First-principles data

Task: estimate the r2SCAN result for cleavage on the (110) plane of disilicon dinitride oxide (Si$_{2}$N$_{2}$O) (Cmc2$_{1}$) (sinoite structure, axes c < b < a, cut between atomic planes 1.47 Å apart, with N outermost on both sides) (remark: not checked against measurements).
Answer: relaxed W$_{sep}$ (1×1 cell, total for the two surfaces) 4.07 J m-2, unrelaxed cleavage energy (total for both faces) 5.74 J m-2, maximum traction under rigid separation 44.9 GPa, opening displacement at peak traction 0.45 angstrom and ideal work of separation per severed bond (no relaxation) 4.54 eV

Q: What does PBEsol at r²SCAN's lattice give for the H-vacancy pair (H$_{\mathrm{i}}$–V$_{\mathrm{Zn}}$) in zinc-blende ZnTe (charge -1, C3v symmetry)?
A: The H–Te bond length at the defect (64-site supercell, single k-point) is 1.702 angstrom.